chalcopyrite CuBS2 | PBEsol, quasi-harmonic to first order | axial thermal expansivity in the c direction at room temperature from DFT-PBEsol 0.0 ppm/°C